With PBE0-D3(BJ)//ωB97X-D3(BJ), we obtain for the product complex of the gas-phase ligand exchange Rh(hfac)(CO)2 + AlCl3 → RhCl(CO)2 + Al(hfac)Cl2 (singlet; hfac: hexafluoroacetylacetonate) (remark: not checked against measurements) an enthalpy minus the summed enthalpies of the isolated reactants, all at 298 K of -157.5 kJ/mol.
With ωB97M-V//ωB97X-D3(BJ), we obtain for the product complex of the gas-phase ligand exchange MoH(O)2Br + SiH4 → MoH2(O)2 + SiH3Br (singlet) (remark: not checked against measurements) an enthalpy minus the summed enthalpies of the isolated reactants, all at 298 K of 27.0 kJ/mol.
Calculations on the reactant complex of the gas-phase oxidative addition Ir(Me-amd)(CO)2 + CH3CH2I → Ir(Me-amd)(C2H5)I(CO)2 (singlet; Me-amd: N,N'-dimethylacetamidinate) with r²SCAN-D4//ωB97X-D3(BJ) (remark: not checked against measurements) yield an enthalpy minus the summed enthalpies of the isolated reactants, all at 298 K of -25.1 kJ/mol.
Calculations on an intermediate in the gas-phase ligand metathesis TiI4 + Ga(CH3)3 → Ti(CH3)I3 + Ga(CH3)2I (singlet state, after bond formation but before bond cleavage) with ωB97M-V//ωB97X-D3(BJ) (remark: not checked against measurements) yield an enthalpy minus the summed enthalpies of the isolated reactants, all at 298 K of 4.6 kJ/mol.
With r²SCAN-D4//ωB97X-D3(BJ), we obtain for the reactant complex of the gas-phase protolysis MoH2(EtCp)2 + HCl → MoH2(EtCp)Cl + EtCpH (singlet; EtCpH: 1-ethylcyclopentadiene) (remark: not checked against measurements) an enthalpy minus the summed enthalpies of the isolated reactants, all at 298 K of -39.7 kJ/mol.
Calculations on the reactant complex of the gas-phase oxidative addition Rh(C2H4)(acac) + N2H4 → Rh(C2H4)(acac)(NH2)2 (singlet; acac: acetylacetonate) with ωB97M-V//ωB97X-D3(BJ) (remark: not checked against measurements) yield an enthalpy minus the summed enthalpies of the isolated reactants, all at 298 K of -155.1 kJ/mol.
Calculations on the product complex of the gas-phase protolysis Ru(EtCp)(dmpd) + HI → Ru(dmpd)I + EtCpH (singlet; EtCpH: 1-ethylcyclopentadiene, dmpd: 2,4-dimethylpentadienyl) with r²SCAN-D4//ωB97X-D3(BJ) (remark: not checked against measurements) yield an enthalpy minus the summed enthalpies of the isolated reactants, all at 298 K of -27.3 kJ/mol.
With PW6B95-D3(BJ)//ωB97X-D3(BJ), we obtain for the reactant complex of the gas-phase protolysis RhClI2 + HI → RhI3 + HCl (singlet) (remark: not checked against measurements; a ground state's spin is unsure) an enthalpy minus the summed enthalpies of the isolated reactants, all at 298 K of -47.8 kJ/mol.
With ωB97M-V//ωB97X-D3(BJ), we obtain for the reactant complex of the gas-phase oxidative addition Rh(C2H4)(acac) + CH3OH → RhH(C2H4)(CH3O)(acac) (singlet; acac: acetylacetonate) (remark: not checked against measurements) an enthalpy minus the summed enthalpies of the isolated reactants, all at 298 K of -102.5 kJ/mol.
With r²SCAN-D4//ωB97X-D3(BJ), we obtain for the reactant complex of the gas-phase protolysis YCp3 + N2H4 → Y(NH2NH)Cp2 + CpH (2S+1 = 1) (remark: not checked against measurements) an enthalpy minus the summed enthalpies of the isolated reactants, all at 298 K of -84.7 kJ/mol.
With PW6B95-D3(BJ)//ωB97X-D3(BJ), we obtain for the product complex of the gas-phase reaction Mo(N(CH3)2)4 + C6H5OH → Mo(OC6H5)(N(CH3)2)3 + HN(CH3)2 (singlet; second reactant: a molecular model of a phenolic hydroxyl; surface modeled: an oxidised carbon mask, or a resist) (remark: not checked against measurements) an enthalpy minus the summed enthalpies of the isolated reactants, all at 298 K of -74.2 kJ/mol.
With ωB97M-V//ωB97X-D3(BJ), we obtain for the gas-phase adduct of MoO(NH2)Cl3 with NH3 preceding protonolysis to MoO(NH2)2Cl2 and HCl (2S+1 = 1) (remark: not checked against measurements) an enthalpy minus the summed enthalpies of the isolated reactants, all at 298 K of -90.0 kJ/mol.
With PBE0-D3(BJ)//ωB97X-D3(BJ), we obtain for the product complex of the gas-phase ligand exchange RhCl(PF3)2 + SiH2I2 → RhI(PF3)2 + SiH2ClI (singlet) (remark: not checked against measurements) an enthalpy minus the summed enthalpies of the isolated reactants, all at 298 K of -154.7 kJ/mol.
With r²SCAN-D4//ωB97X-D3(BJ), we obtain for the gas-phase adduct of Al(CH3)Cl2 with HCl preceding protonolysis to AlCl3 and CH4 (2S+1 = 1) (remark: not checked against measurements) an enthalpy minus the summed enthalpies of the isolated reactants, all at 298 K of -30.9 kJ/mol.
With r²SCAN-D4//ωB97X-D3(BJ), we obtain for the pre-reaction adduct of Hf(N(CH3)2)4 and H2O2 on the gas-phase protolysis path yielding Hf(N(CH3)2)3(OOH) + HN(CH3)2 (2S+1 = 1) (remark: not checked against measurements) an enthalpy minus the summed enthalpies of the isolated reactants, all at 298 K of -55.3 kJ/mol.
With r²SCAN-D4//ωB97X-D3(BJ), we obtain for the reactant complex of the gas-phase ligand exchange WBr5 + SiH3N(CH3)2 → W(N(CH3)2)Br4 + SiH3Br (doublet) (remark: not checked against measurements; strong spin-orbit coupling is left out) an enthalpy minus the summed enthalpies of the isolated reactants, all at 298 K of -55.0 kJ/mol.
With ωB97M-V//ωB97X-D3(BJ), we obtain for the reactant complex (RC) for the ligand-exchange reaction SiF2(CH3)2 + Al(CH3)3 → SiF(CH3)3 + Al(CH3)2F in the gas phase (2S+1 = 1) (remark: not checked against measurements) an enthalpy minus the summed enthalpies of the isolated reactants, all at 298 K of -41.8 kJ/mol.
With ωB97M-V//ωB97X-D3(BJ), we obtain for an intermediate of the gas-phase reaction Ru(C2H5)Cp(CO)2 + Si(OH)3(Si(OH)3) → Ru(Si(OH)3)(C2H5)(CO)2 + Si(OH)3(cyclo[CHCHCHCHCH]) (singlet, whose only reacting bonds are the old Ru-C and the new Ru-Si; second reactant: a molecular model of an oxygen vacancy, which is an Si-Si bond; surface modeled: silica) (remark: not checked against measurements) an enthalpy minus the summed enthalpies of the isolated reactants, all at 298 K of 96.8 kJ/mol.
Calculations on the reactant complex of the gas-phase abstraction Al(C2H5)3 + H → Al(CH3CH)(C2H5)2 + H2 (doublet) with ωB97M-V//ωB97X-D3(BJ) (remark: not checked against measurements) yield an enthalpy minus the summed enthalpies of the isolated reactants, all at 298 K of -71.6 kJ/mol.
With PBE0-D3(BJ)//ωB97X-D3(BJ), we obtain for the product complex of the gas-phase ligand exchange VOCl3 + AlH(CH3)2 → VH(O)Cl2 + Al(CH3)2Cl (singlet) (remark: not checked against measurements) an enthalpy minus the summed enthalpies of the isolated reactants, all at 298 K of -129.8 kJ/mol.
With ωB97M-V//ωB97X-D3(BJ), we obtain for an intermediate in the gas-phase ligand metathesis HfI4 + TiCl4 → HfClI3 + TiCl3I (singlet state, after bond formation but before bond cleavage) (remark: not checked against measurements) an enthalpy minus the summed enthalpies of the isolated reactants, all at 298 K of -1.4 kJ/mol.
With PBE0-D3(BJ)//ωB97X-D3(BJ) (ωB97X-V for some structures), we obtain for the product-side complex along the gas-phase abstraction path from ReCl5 + SiCl3 to ReCl4 + SiCl4 (spin multiplicity 4) (remark: not checked against measurements; strong spin-orbit coupling is left out) an enthalpy minus the summed enthalpies of the isolated reactants, all at 298 K of -213.2 kJ/mol.
With r²SCAN-D4//ωB97X-D3(BJ), we obtain for the GeH4···O pre-reaction complex for gas-phase abstraction leading to GeH3 + OH (triplet state) (remark: not checked against measurements) an enthalpy minus the summed enthalpies of the isolated reactants, all at 298 K of -4.1 kJ/mol.
With ωB97M-V//ωB97X-D3(BJ), we obtain for the reactant complex of the gas-phase oxidative addition PtCl2(CO) + H2S → PtH(SH)Cl2(CO) (singlet) (remark: not checked against measurements) an enthalpy minus the summed enthalpies of the isolated reactants, all at 298 K of -147.3 kJ/mol.
With PBE0-D3(BJ)//ωB97X-D3(BJ), we obtain for the pre-reaction complex of the gas-phase protolysis TiBr4 + CH3C(O)OH → Ti(CH3C(O)O)Br3 + HBr (2S+1 = 1) (remark: not checked against measurements) an enthalpy minus the summed enthalpies of the isolated reactants, all at 298 K of -46.0 kJ/mol.
With PBE0-D3(BJ)//ωB97X-D3(BJ), we obtain for a protonolysis intermediate (Mo(CH2CHCH2)4 + HI → Mo(CH2CHCH2)3I + CH3CHCH2, gas phase) (S = 0, reacting bonds present: only the original Mo-C and the newly formed H-C) (remark: not checked against measurements) an enthalpy minus the summed enthalpies of the isolated reactants, all at 298 K of 14.0 kJ/mol.
With r²SCAN-D4//ωB97X-D3(BJ), we obtain for the product complex of the gas-phase oxygen transfer IrCp + N2O → IrOCp + N2 (triplet) (remark: not checked against measurements; strong spin-orbit coupling is left out) an enthalpy minus the summed enthalpies of the isolated reactants, all at 298 K of -372.0 kJ/mol.
With r²SCAN-D4//ωB97X-D3(BJ), we obtain for the reactant complex of the gas-phase protolysis Ga(C2H5)3 + CH3CH2OH → Ga(CH3CH2O)(C2H5)2 + C2H6 (singlet) (remark: not checked against measurements) an enthalpy minus the summed enthalpies of the isolated reactants, all at 298 K of -55.5 kJ/mol.
With PBE0-D3(BJ)//ωB97X-D3(BJ), we obtain for the gas-phase adduct of TaI5 with CH3CH2OH preceding protonolysis to Ta(CH3CH2O)I4 and HI (2S+1 = 1) (remark: not checked against measurements) an enthalpy minus the summed enthalpies of the isolated reactants, all at 298 K of -75.5 kJ/mol.
Calculations on the reactant complex of the gas-phase insertion WH2Cp2 + SiHCl → WH(SiH2Cl)Cp2 (2S+1 = 1) with PBE0-D3(BJ)//ωB97X-D3(BJ) (remark: not checked against measurements) yield an enthalpy minus the summed enthalpies of the isolated reactants, all at 298 K of -99.8 kJ/mol.
Calculations on an intermediate of the gas-phase ligand exchange PtH(CH3)(cod) + AlH3 → PtH2(cod) + AlH2(CH3) (singlet, with both the old and the new bonds; cod: 1,5-cyclooctadiene) with r²SCAN-D4//ωB97X-D3(BJ) (remark: not checked against measurements) yield an enthalpy minus the summed enthalpies of the isolated reactants, all at 298 K of -104.2 kJ/mol.
Calculations on the pre-abstraction complex for RuCl2(CO)3 + SiCl3 → RuCl(CO)3 + SiCl4 (gas phase) (spin doublet) with PBE0-D3(BJ)//ωB97X-D3(BJ) (remark: not checked against measurements) yield an enthalpy minus the summed enthalpies of the isolated reactants, all at 298 K of -134.1 kJ/mol.